Compound; Symmetry; Case; Functional; Result; experiment
Na₆BaI₈; Fm-3m, #225; -; r2SCAN+rVV10; net magnetic moment 0.0 μB per atom; -
epsilon-FeSi; -; -; the RPA on formation and cohesion (on r2SCAN's orbitals); "cohesive energy by the RPA 4.63 eV per atom; formation energy by the RPA -0.293 eV per atom"; formation enthalpy = -80.4 kJ/mol (cubic)
2H-SiC; P6₃mc, #186; -; DFT-HSE06; theoretical least direct gap 5.06 eV; SiC (cubic, F-43m): smallest direct gap = 6.0 eV (300 K)
ScAu8; I4/mmm; (100) surface; DFT-r2SCAN; work function 4.9 eV; -
B8 BaO; -; -; DFT-HSE06; "theoretical least direct gap 3.84 eV; theoretical band gap with spin-orbit coupling 3.80 eV"; "BaO (NaCl type, Fm-3m): smallest direct gap = 3.98 eV (single crystal, 2 K, direct gap at X point); BaO (rocksalt, Fm-3m): band gap = 4.0 eV"
CaV₄O₆; Cmcm, #63; -; DFT-HSE06; "theoretical least direct gap 1.21 eV; density 4.95 g/cm³; energy above competing phases 26 meV/atom"; -
ordered Hg₀.₇₅Zn₀.₂₅S; P-43m, #215; -; DFT-r2SCAN; volume 24 Å³ per atom; -
YZnSn₂; P4/nmm, #129; -; DFT-r2SCAN; net magnetic moment 0.0 μB per atom; -
MgRh₂Ge; Fm-3m, #225; -; DFT-r2SCAN; formation energy -0.6 eV per atom; -
ordered Hf₀.₅Zr₀.₅O₂; P2₁/c, #14; -; DFT-r2SCAN; bulk modulus 220 GPa; -
Ca3GaN; Pm-3m; -; the RPA on the bulk modulus (on r2SCAN's orbitals); bulk modulus by the RPA 54.3 GPa; -
cubic Laves phase GdNi₂; -; -; DFT-r2SCAN; "tensile strain at the peak stress 28 %; ideal tensile strength along a cube axis 14.8 GPa"; -
C₁₂TeF₁₀ (001) surface; P2₁, #4; -; r2SCAN+D4; surface energy 0.1 J/m²; -
γ-MoC; P-6m2, #187; -; DFT-r2SCAN; "density 8.67 g/cm³; energy above competing phases -59 meV/atom; cohesive energy 6.78 eV/atom; states at Fermi level 0.19 per eV per atom"; density = 8.7 g/cm³ (γ, hexagonal)
MnF2; Pbcn; -; r2SCAN+U; bulk modulus 81 GPa; MnF2 (rutile, P42/mnm): bulk modulus = 89 GPa (ultrasonic)
Li₅TlCl₈; Cmmm, #65; -; G0W0 with spin-orbit coupling; theoretical band gap 4.8 eV; -